DFT results

Formula	Space group	System	Functional	Result
ErInO3	P6_3cm	-	HSE06	mean atomic volume 13.7 Å³ per atom
In4LaNi	Cmcm	(100) facet, spin polarisation off	r²SCAN	work function 3.95 eV
C6H4P4N2F8	P-1	-	r2SCAN+D4	magnetization M 0.00 μB/atom
Hf2N2Ti	C2/m	-	r²SCAN	rigidity modulus 133 GPa; Young modulus 331 GPa
MgV6O5F19	P1	-	r2SCAN+U	magnetization M 0.00 μB/atom
CdGeN2	Pna2_1	-	r2SCAN+rVV10	bulk modulus B_0 167 GPa
O2SeY2	P-3m1	-	r²SCAN	bulk modulus B_0 118 GPa
Cu2RbS3	Cmcm	(150) facet	r²SCAN	surface energy 0.36 J m-2